Simulation summary

[HSE06] monoclinic Mo₇TaN₈ (space group Cm), phosphorus on the nitrogen site (site 5 of 6), 1 in 16: energy of substitution = 2.1 eV
[BEEF-vdW] monoclinic Fe₂CoSe₄ (010) surface (space group C2/m), 6.9 Å film: electron work function = 5.1 eV
[r²SCAN] trigonal Pt₃TaSe₈ (space group P3̄m1), phosphorus on the selenium site (site 2 of 4), 1 in 24 (remark: doubtful: it includes the strain energy of another functional's geometry): energy of substitution = 0.8 eV
[PBEsol] orthorhombic La₃CaTe₄ (space group Cmmm), neutral calcium monovacancy, 32-atom cell: density of states within about 0.4 eV of the Fermi energy = 0.561 states/eV per atom
[MACE-MPA-0 (machine-learned potential)] tetragonal PdCoP (100) surface (space group P4/nmm), 5.3 Å film: surface energy γ = 1.6 J/m^2
[r2SCAN+SOC] hexagonal Ga₃Ru₂La (space group P6/mmm), silicon on the gallium site, 1 in 18: density of states within about 0.4 eV of the Fermi energy = 0.742 states/eV per atom
[HSE06] triclinic ordered RbSbS₀.₅Se₁.₅ (space group P1), potassium on the rubidium site (next to 1 S and 5 Se), 1 in 8: calculated largest Eg near the Fermi energy = 2.198 eV, calculated HOMO-LUMO energy gap ΔEHL = 2.198 eV
[PBEsol] rhombohedral Al₄Co₂Ir (0001) surface (space group R3̄m), 19.4 Å film: density of states within about 0.2 eV of the Fermi energy = 0.591 states/eV per atom